DFT results

| Crystal | Symmetry | Method | Result |
|---|---|---|---|
| Zr₃FeIr₂ | No. 65 | r2SCAN with spin–orbit coupling | orbital magnetic moment of iron with spins along the a axis 0.031 μB |
| CrRh | No. 51 | r2SCAN with spin–orbit coupling | Cr orbital magnetic moment (spin quantization axis along [0.82 0 1]) 0.005 μB; Cr orbital magnetic moment (spin quantization axis along [1 0 −0.72]) 0.001 μB |